Computed values

According to one-shot HSE06 on r2SCAN+rVV10 orbitals and geometries, a free-standing (111) slab of monoclinic (P21/c) ZrO2 with 5 cation layers (+1.5% in-plane biaxial strain, unpassivated) (remark: not checked against measurements; the k-mesh can miss a band edge) has an EA (bulk band edge, mean of both faces) of 2.57 eV.